Compound, Case, Functional, Remark, Vibrational frequency in the harmonic approximation [cm⁻¹]
α-cristobalite SiO2(101) surface with 4.9 single silanol groups per nm², "loss peak (mostly the O-H stretch of OH bonded to Hf; the lower in wavenumber of 2 such) in the infrared difference spectrum (after less before, reacting groups only, field normal to the surface, 20 cm-1 line width) of the step Hf-O-H* + AlMe3 → Hf-O-AlMe2* + CH4 (earlier: HfCl4 binds at O-H and loses Cl as HCl, then H2O replaces the grafted group's Cl with OH, releasing HCl (three times)), 1.6 nm² cell", r2SCAN+rVV10, such values missed their lab check in r2SCAN+rVV10; the product may have lower forms, 3807